Simulation summary

compound & symmetry & system & theory & remark & result \\
\hline
3R-CuAlO$_{2}$ & - & Zr replacing Cu, site fraction 1/16 & HSE06 hybrid DFT & - & ΔE$_{sub}$ 1.11 eV \\
cadmium mercury telluride (Cd$_{2}$HgTe$_{3}$) & Pmn2$_{1}$ & Zn replacing Cd (site 1 of 2), site fraction 1/8 & r2SCAN meta-GGA & - & calculated largest E$_{g}$ near the Fermi energy 0.496 eV; calculated E$_{gap}$ (HOMO-LUMO) 0.496 eV \\
cadmium zinc selenide (Cd$_{2}$ZnSe$_{3}$) & Imm2 & (010) slab, 18.9 Å thick film & HSE06 hybrid DFT & - & surface energy γ 0.32 J m-2 \\
intermetallic YInSn & P3m1 & - & MACE-MPA-0 (machine-learned potential) & - & ΔE$_{f}$ -0.41 eV atom⁻¹ \\
LaPt3Sb & I4mm & (100) surface, 8.3 Å film & HSE06 hybrid DFT & - & density of states within about 0.2 eV of the Fermi energy 0.452 states/eV per atom \\
AlBP2 & Pmn21 & - & HSE06 hybrid DFT & - & length of lattice vector a 3.463 Å; b lattice parameter 6.320 Å; c-axis length 5.712 Å; D$_{calc}$ 2.650 g/cm3; mean nearest-neighbor separation 2.071 Å; separation of the closest pair of atoms 1.970 Å \\
Ag$_{2}$SnAsSe$_{4}$ & P1 & - & HISS & - & density of states within about 0.4 eV of the Fermi energy 0.329 states/eV per atom \\
MnGaGe & P4/nmm & Al substituting for Ge, 1 in 8 & DFT (PBEsol) & - & density of states within about 0.4 eV of the Fermi energy 0.544 states/eV per atom; spin polarization ratio near the Fermi energy -33.20 %; net μ$_{spin}$ per cell 14.64 Bohr magnetons; maximum site-projected spin moment 1.940 Bohr magnetons \\
Ca2Pb & Pnma & - & PBEsol+D3(BJ) & - & calculated E$_{gap}$ (HOMO-LUMO) 0.000 eV \\
intermetallic ZrAgAl & Cmcm & (100) slab, 9.3 Å thick film & HSE06 hybrid DFT & - & density of states within about 0.2 eV of the Fermi energy 0.401 states/eV per atom \\
AuInSn & P42/mmc & Ge substituting for Sn, 12.5% Ge & r2SCAN meta-GGA & - & density of states within about 0.4 eV of the Fermi energy 0.338 states/eV per atom \\
ordered Cd$_{0.125}$Zn$_{0.875}$O & P3m1 & - & r²SCAN+D4 & - & calculated largest E$_{g}$ near the Fermi energy 0.588 eV; calculated E$_{gap}$ (HOMO-LUMO) 0.588 eV \\
intermetallic Sc$_{3}$Co$_{2}$Ni$_{7}$ & C2/m & neutral Ni antisite on the Sc site (16-fold site), supercell of 36 atoms & r2SCAN meta-GGA & - & density of states within about 0.4 eV of the Fermi energy 0.854 states/eV per atom; spin polarization ratio near the Fermi energy -47.05 %; net μ$_{spin}$ per cell 15.32 Bohr magnetons; maximum site-projected spin moment 1.811 Bohr magnetons \\
Ni7Zn3 & C2/m & (100) surface, 12.4 Å film & optB88-vdW & - & net spin moment 0.19 μB/atom \\
intermetallic La$_{2}$Pt$_{4}$Al$_{3}$Sn & P-4m2 & Zn replacing Al (4-fold site), doped with 16.7% zinc & HSE06 hybrid DFT & - & density of states within about 0.4 eV of the Fermi energy 0.443 states/eV per atom \\
scandium zirconium nitride (Sc$_{2}$ZrN$_{3}$) & P-3m1 & (10-10) slab, 5.5 Å thick film & PET-OMat-S (machine-learned potential) & - & surface energy γ 2.45 J m-2 \\
K2NiF4-type Ba$_{2}$SnO$_{4}$ & - & Br replacing O (next to 1 Sn), site fraction 1/20 & DFT-LDA & - & calculated largest E$_{g}$ near the Fermi energy 2.151 eV; calculated E$_{gap}$ (HOMO-LUMO) 0.000 eV \\
BaZrAs$_{2}$O$_{8}$ & C2/m & Ge replacing As, site fraction 1/8 & BEEF-vdW & - & net μ$_{spin}$ per cell 1.001 Bohr magnetons; maximum site-projected spin moment 0.629 Bohr magnetons \\
Y$_{5}$BSe$_{4}$ & I4/m & Sc replacing Y (next to 2 B and 4 Se), site fraction 1/15 & r2SCAN meta-GGA & - & density of states within about 0.4 eV of the Fermi energy 0.330 states/eV per atom \\
ordered Ge$_{0.5}$Si$_{0.5}$O$_{2}$ & P2$_{1}$/c & - & HSE06@PBE & - & calculated largest E$_{g}$ near the Fermi energy 5.103 eV; calculated E$_{gap}$ (HOMO-LUMO) 5.103 eV \\
intermetallic LiTaCoAl & F-43m & - & HSE06 hybrid DFT & - & calculated largest E$_{g}$ near the Fermi energy 1.450 eV; calculated E$_{gap}$ (HOMO-LUMO) 1.450 eV \\
cerium tin sulfide (Ce$_{3}$SnS$_{8}$) & Pm-3m & - & MS1 & - & volume per atom 23.4 Å³ per atom \\
U$_{2}$S$_{3}$OCl$_{4}$ & R3m & - & MACE-MPA-0+D3(BJ) (machine-learned potential) & doubtful: the cell and its end members may not have kept one structure & energy of mixing ΔE$_{mix}$ (reference states: UO$_{2}$Cl$_{2}$ and US$_{2}$Cl$_{2}$, both in space group R-3m) 9.437 meV per atom \\
silver ruthenium bromide (Ag$_{2}$RuBr$_{6}$) & - & neutral Ag vacancy in a sheet, supercell of 36 atoms & DFT (PBEsol) & - & calculated E$_{gap}$ (HOMO-LUMO) 0.000 eV \\
intermetallic MgNiSn$_{2}$ & Cmmm & (100) slab, 9.2 Å thick film & HSE12s & doubtful: it includes the strain energy of another functional's geometry & surface energy γ 0.82 J m-2 \\
Sc$_{7}$Ga$_{5}$Ge$_{6}$O$_{30}$ & P1 & - & r²SCAN+rVV10 & doubtful: it includes the strain energy of another functional's geometry & ΔE$_{f}$ -2.66 eV atom⁻¹ \\
hafnium niobium carbide (Hf$_{5}$Nb$_{4}$C$_{6}$) & P1 & - & HSE03 & - & calculated band gap E$_{g}$ 0.00 eV \\
AlSCl & P2$_{1}$/m & - & rVV10 & - & calculated largest E$_{g}$ near the Fermi energy 3.691 eV; calculated E$_{gap}$ (HOMO-LUMO) 3.691 eV \\
rubidium magnesium iron hydride (Rb$_{2}$MgFeH$_{6}$) & P-3m1 & - & SG4 & - & static relative permittivity 8.2 \\
intermetallic Hf$_{2}$CoNi$_{6}$ & C2/m & (001) slab, 5.9 Å thick film & optPBE-vdW & - & work function 5.01 eV \\
intermetallic Sc$_{2}$AgGa & P4/mmm & (110) slab, 7.0 Å thick film & HSE06 hybrid DFT & - & calculated band gap E$_{g}$ 0.00 eV \\
intermetallic AgCuAl$_{3}$ & I4mm & (110) slab, 11.9 Å thick film & HSE06 hybrid DFT & doubtful: it includes the strain energy of another functional's geometry & surface energy γ 1.09 J m-2 \\